Calculated properties

r2SCANh gives Mg16W7TeO40 in Fmm2 a net moment of 0.0 μB per atom.
r2SCANh predicts that ordered Ba0.75Sr0.25Hf0.0625Ti0.9375O3 in R3m, no. 160 has a net moment of 0.0 μB per atom.
r2SCAN+rVV10 predicts that Y2TeSe2 in Pnma, no. 62 has a net moment of 0.0 μB per atom.
DFT-r2SCAN gives Nb18Ga11Bi in C2, no. 5 a net moment of 0.0 μB per atom.
DFT-r2SCAN predicts that Mn3Fe in Immm (remark: the magnetic order is undecided) has a net moment of 0.0 μB per atom.
DFT-r2SCAN predicts that Sr9Ca17CdO27 in R3m has a net moment of 0.0 μB per atom.
DFT-HSE06 gives diaspore-type scandium oxide hydroxide a net moment of 0.0 μB per atom.
DFT-r2SCAN gives NdNiGa4 in Cmcm, no. 63 (remark: 4f moments left out) a net moment of 0.0 μB per atom.